1. monoclinic zirconium oxide in P21/c, monoclinic, point defect Mg_Zr, charge -1, spin 1/2, about C1 symmetry, nucleus: Zr with 7 O at 2.03 to 2.25 Å, 2.2 Å from the atom with the most spin: PBEsol on HSE06 geometries (remark: this charge is never the stable one; the isotropic part lacks core polarization) ⁹¹Zr dipolar hyperfine term T (A∥ = a_iso + 2T) 0.44 MHz
2. HfZrO4 in Pc, F on O's site next to interstitial H, polar orthorhombic phase, Hf and Zr in alternate (001) planes, charge +1, spin 1/2, on the O site with 1 Hf and 2 Zr at a mean 2.11 Å, about C1 symmetry, nucleus: Zr with 6 O at 2.10 to 2.40 Å and 1 F at 2.20 Å, with the most spin: PBEsol on HSE06 geometries (remark: hardly checked against measurements for such a metal; this charge is never the stable one; the orbital term is left out, and may be large; the isotropic part lacks core polarization) ⁹¹Zr dipolar hyperfine term T (A∥ = a_iso + 2T) -11.4 MHz